Calculated properties

At the DFT (r2SCAN) level, a neutral oxygen monovacancy in K<sub>2</sub>Hf(AsO<sub>4</sub>)<sub>2</sub> (space group #147) shows a change in net spin moment caused by a single vacancy of 0.00 Bohr magnetons.
According to DFT (r2SCAN), a neutral oxygen monovacancy in Al<sub>4</sub>SiO<sub>8</sub> (space group #12) has a change in net spin moment caused by a single vacancy of 0.00 Bohr magnetons.
At the DFT (r2SCAN) level, a neutral nitrogen monovacancy in Li<sub>2</sub>Mg<sub>2</sub>Hf<sub>3</sub>N<sub>6</sub> (space group #12) shows a change in net spin moment caused by a single vacancy of 0.00 Bohr magnetons.
At the DFT (r2SCAN) level, a neutral zinc monovacancy in Zn<sub>16</sub>S<sub>15</sub> (space group #217) shows a change in net spin moment caused by a single vacancy of 0.00 Bohr magnetons.